Computed values

We ran HSE06 on r2SCAN+rVV10 geometries on a periodic (001) heterostructure of alternating CaTiO$_3$ and CaZrO$_3$ perovskite layers (alternating layers 1 and 1 cation planes thick, mechanically free) (remark: not checked against measurements) and found that its energy of formation from the perovskites, 0.5 CaTiO$_3$ + 0.5 CaZrO$_3$ is 74.5 meV per formula unit.